According to DFT-PBEsol, Cl substituting for Co at the coincidence interface of B20 CoSi(001) with Ta-terminated WC-type TaN(0001) (one solute atom per 1.54 nm², matched at 8:21 surface cells, rotated by 0°, TaN strained by -0.5% and -1.5%) (remark: the same calculation in r2SCAN missed its lab check; an idealized interface, with no sites tried inside the TaN; the interface was relaxed in a higher electronic state; the conductor would break within itself first) has an effect of solute on work of separation, per solute atom, Rice-Wang (positive = cohesion-enhancing, negative = embrittling), TaN-side fracture surface carrying the solute of -5.71 eV.
At the RPBE level, Mg substituting for Ni at the Σ5 (310)[001] symmetric tilt grain boundary in CsCl-type NiAl (one solute atom per 0.78 nm²) (remark: not checked against measurements) shows a Rice-Wang embrittlement energy per solute atom, signed negative for embrittlers and positive for cohesion enhancers, solute at its lowest-energy site on either fracture surface of -1.39 eV.
At the DFT-PBEsol level, Sb substituting for Si at the coincidence interface of C54 TiSi2(001) with Si-terminated 3C-SiC(111) (one solute atom per 0.59 nm², matched at 3:7 surface cells, rotated by 10.7°, SiC strained by 1.6% and 1%, with a the shortest axis and c the longest) (remark: the same calculation in r2SCAN missed its lab check; an idealized interface, with no sites tried inside the SiC) shows an effect of solute on work of separation, per solute atom, Rice-Wang (positive = cohesion-enhancing, negative = embrittling), TiSi2-side fracture surface carrying the solute of -1.40 eV.
According to RPBE, interstitial O at the coincidence interface of RuAl(110) with Ta-terminated WC-type TaN(0001) (one solute atom per 1.51 nm², matched at 6:10 surface cells, rotated by 24.7°, TaN strained by 1.6% and -0.5%) (remark: the same calculation in r2SCAN missed its lab check; an idealized interface, with no sites tried inside the TaN; the conductor would break within itself first) has an effect of solute on work of separation, per solute atom, Rice-Wang (positive = cohesion-enhancing, negative = embrittling), TaN-side fracture surface carrying the solute of -3.07 eV.
At the RPBE level, C at the Mo(110)/TiN(111) coincidence interface with Ti-terminated TiN (areal solute density 1/0.98 nm⁻², commensurate 14:13 surface cells, θ = 0.8°, ε(TiN) = 0.2%, -2.7%) (remark: the same calculation in r2SCAN missed its lab check; an idealized interface, with no sites tried inside the TiN) shows an effect of solute on work of separation, per solute atom, Rice-Wang (positive = cohesion-enhancing, negative = embrittling), TiN-side fracture surface carrying the solute of 0.69 eV.
According to DFT-PBEsol, tin impurity at the CSL Σ7 (21-30)[0001] symmetric tilt boundary in close-packed hexagonal ruthenium (solute concentration at the boundary of 1 atom/0.61 nm²) (remark: only its sign in r2SCAN was checked against measurements; the host has moments that may be an artifact) has a Rice-Wang embrittlement energy per solute atom, signed negative for embrittlers and positive for cohesion enhancers, solute at its lowest-energy site on either fracture surface of -1.53 eV.
At the DFT-PBEsol level, B at the coincidence interface of Ir(111) with Ta-terminated WC-type TaN(0001) (one solute atom per 1.02 nm², matched at 16:13 surface cells, rotated by 13.9°, TaN strained by 2.7% and 2.7%) (remark: the same calculation in r2SCAN missed its lab check; an idealized interface, with no sites tried inside the TaN; the conductor would break within itself first) shows a Rice-Wang change in work of separation per solute atom, solute on the Ir fracture surface (negative if embrittling) of -0.26 eV.
At the DFT-PBEsol level, interstitial O at the coincidence interface of NiAl(110) with O-terminated α-quartz SiO2(0001) (one solute atom per 1.74 nm², matched at 15:8 surface cells, rotated by 30°, SiO2 strained by 2.9% and 0.8%) (remark: the same calculation in r2SCAN missed its lab check; an idealized interface, with no sites tried inside the SiO2; the partner has distorted; the fracture surfaces are metastable; the conductor would break within itself first; the bare oxygen-rich face may have a lower form) shows an effect of solute on work of separation, per solute atom, Rice-Wang (positive = cohesion-enhancing, negative = embrittling), NiAl-side fracture surface carrying the solute of -0.96 eV.
According to RPBE, Rh-substituting Mo at the [001] symmetric tilt Σ5 (310) grain boundary in CsCl-type RhAl (solute concentration at the boundary of 1 atom/0.84 nm²) (remark: not checked against measurements) has a Rice-Wang embrittlement energy per solute atom, signed negative for embrittlers and positive for cohesion enhancers, solute at its lowest-energy site on either fracture surface of 0.83 eV.
At the DFT (r2SCAN) level, F at the Σ5 (310)[001] symmetric tilt grain boundary in fcc Ir (one solute atom per 0.94 nm²) (remark: only its sign was checked against measurements; a lower, rearranged form isn't counted) shows a Rice-Wang embrittlement energy per solute atom, signed negative for embrittlers and positive for cohesion enhancers, solute at its lowest-energy site on either fracture surface of -3.40 eV and a work of separation with solute minus that without, per area (solute at the most stable site of either fracture surface) of -0.58 J/m².
According to RPBE, ruthenium at the [1-10] tilt Σ11 (332) symmetric coincidence-site-lattice grain boundary in FCC Cu (solute concentration at the boundary of 1 atom/1.20 nm²) (remark: only its sign in r2SCAN was checked against measurements) has a Rice-Wang embrittlement energy per solute atom, signed negative for embrittlers and positive for cohesion enhancers, solute at its lowest-energy site on either fracture surface of 0.05 eV.
According to RPBE, Sc solute atom at the [1-10]-axis Σ3 symmetric tilt CSL boundary on the (112) plane of bcc Mo (solute concentration at the boundary of 1 atom/0.73 nm²) (remark: only its sign in r2SCAN was checked against measurements) has a Rice-Wang embrittlement energy per solute atom, signed negative for embrittlers and positive for cohesion enhancers, solute at its lowest-energy site on either fracture surface of -1.10 eV.
At the DFT-PBEsol level, P at the Ir(111)/3C-SiC(111) coincidence interface with Si-terminated SiC (areal solute density 1/0.77 nm⁻², commensurate 4:3 surface cells, θ = 30°, ε(SiC) = 1.9%, 1.9%) (remark: the same calculation in r2SCAN missed its lab check; an idealized interface, with no sites tried inside the SiC; the conductor would break within itself first; includes a transfer of charge that parted faces wouldn't have) shows an effect of solute on work of separation, per solute atom, Rice-Wang (positive = cohesion-enhancing, negative = embrittling), SiC-side fracture surface carrying the solute of -2.15 eV.
According to r2SCAN+rVV10, interstitial C at the coincidence interface of Si-terminated CoSi2(111) with two sheets of graphene (solute coverage of one atom per 1.10 nm², surface unit cells matched 3:7, relative rotation 10.9°, 0.1% and 0.1% strain on graphene) (remark: the same calculation in r2SCAN missed its lab check; an idealized interface, with no sites tried inside the graphene) has an effect of solute on work of separation, per solute atom, Rice-Wang (positive = cohesion-enhancing, negative = embrittling), CoSi2-side fracture surface carrying the solute of 0.02 eV and an areal change in work of separation caused by the solute (negative if embrittling), solute on the CoSi2 fracture surface of 0.00 J/m².
At the RPBE level, S substituting for W at the coincidence interface of tetragonal WSi2(110) with Si-terminated 3C-SiC(111) (areal solute density 1/0.71 nm⁻², commensurate 4:9 surface cells, θ = 0.2°, ε(SiC) = -1.7%, -2.5%) (remark: the same calculation in r2SCAN missed its lab check; an idealized interface, with no sites tried inside the SiC) shows an effect of solute on work of separation, per solute atom, Rice-Wang (positive = cohesion-enhancing, negative = embrittling), WSi2-side fracture surface carrying the solute of -1.75 eV.
According to RPBE, θ-CuAl2 with Ag substituted on Cu sites at the (101)[010] symmetric tilt grain boundary (solute concentration at the boundary of 1 atom/0.92 nm²) (remark: not checked against measurements; a lower structure of the clean boundary exists) has a Rice-Wang embrittlement energy per solute atom, signed negative for embrittlers and positive for cohesion enhancers, solute at its lowest-energy site on either fracture surface of -0.54 eV.